Simulation summary

| Formula | Symmetry | Method | Remark | Paramagnetic Curie temperature θ_p [K] |
|---|---|---|---|---|
| Ta2VB6 | No. 191 | r2SCAN | The state that began with all its spins parallel has lost its moments, and lies 1.7 meV per spin above this order in r2SCAN, which is far less than parallel spins do in the model. So its spins don't follow the model, and none of these values can be relied on | -57 |